Simulation summary

Within RPA@PBEsol//r2SCAN+rVV10, the SiCl₄/monoclinic HfO₂(-111) adsorption system, bare surface (adsorbed without dissociation, 0.76/nm²) (remark: not checked against measurements; at best metastable, as a reacted form is lower in r2SCAN+rVV10) is found to have an adsorption energy (negative if bound) of -1.52 eV.
Within HSE06-D3//r2SCAN+rVV10, NH3 adsorbed on dried amorphous SiO2, with strained, exposed Si and 1.4 free OH per nm² (coverage 0.69 per nm², intact) (remark: the same calculation in r2SCAN+rVV10 missed its lab check; one small patch, and a learned potential made the glass; the surface is metastable, as it has a lower form) is found to have an adsorption energy (negative if bound) of -1.54 eV.